[r2SCAN meta-GGA] titanium cobalt boride Ti2Co6B (Fm-3m): formation energy from the elements = -0.30 eV atom⁻¹
[DFT-LDA] Pb7S5Se2 (C2/m) (remark: doubtful: the gap is so narrow that the bands may be inverted): harmonic mean of the directional hole effective masses = 0.103 m_0
[MACE-MPA-0 (machine-learned potential)] yttrium niobium selenide YNbSe4 (C2/c), under biaxial strain of +1.5% in the (100) plane: average volume per atom = 25.6 Å³ per atom
[DFT-LDA] C7H4Br2O (P21/m), -1.5% biaxial strain in the (010) plane: harmonic mean of the directional hole effective masses = 1.404 m_0
[DFT-LDA] VNi2Si3 (I-42d): density of states N(E) averaged over approximately EF ± 0.4 eV = 0.709 states/eV per atom, maximum atom-resolved spin moment = 0.000 μB
[r2SCAN meta-GGA] Nb7Ge (I4/mmm), +1.5% uniaxial strain along [110]: mean transverse strain ε_trans = -0.581 %
[GGA-PBEsol] Al4NbGa3 (I4/mmm): average volume per atom = 16.4 Å³ per atom
[MACE-MPA-0 (machine-learned potential)] Hf2ZrVN4 (Pmmm): bulk modulus B = 250 GPa